Task: estimate the r²SCAN result for InAl6N7 [R3m] (uniaxially strained by -0.5% along [0001]).
Answer: computed VBM–CBM gap 1.83 eV

Q: What does HSE give for AcScTeO6 [P312] (uniaxially strained by -1% along [0001])?
A: The computed VBM–CBM gap is 4.87 eV.

Q: What does HSE give for Sr3Ga2Se6 [I4/mmm]?
A: The computed VBM–CBM gap is 0.00 eV.

Q: What does HSE give for magnesium boron nitride (Mg3BN3) [P4/mmm] (uniaxially strained by +1.2% along [110])?
A: The computed VBM–CBM gap is 1.23 eV.

Task: estimate the DD-r2SCANH result for Ca2HgZnS4 [R3m].
Answer: computed VBM–CBM gap 2.54 eV

Task: estimate the DD-RSH-CAM result for Al3BP3As [Pmm2] (biaxially strained by -0.75% in the (001) plane).
Answer: computed VBM–CBM gap 1.41 eV

Task: estimate the r²SCAN result for Ti3S2Se4 [P-3m1].
Answer: computed VBM–CBM gap 0.00 eV

Q: What does HISS give for BeZnSnPbAs4 [I-4]?
A: The computed VBM–CBM gap is 0.74 eV.